First-principles data

Q: What does DFT-PBE give for orthorhombic zinc dihydroxide [P212121]?
A: The mass per unit volume is 3.05 g cm⁻³, the energy relative to competing phases is -3 meV per atom and the E_coh is 3.58 eV/atom.
Experiment gives Zn(OH)2 (P212121) a density of 3.053 g/cm³ (ε).

Q: What does DFT-r2SCAN give for tetragonal ReCoOs2Ir4 [P4/nmm]?
A: The mass per unit volume is 20.90 g cm⁻³, the E_coh is 7.12 eV/atom and the D(EF) is 0.82 per eV per atom.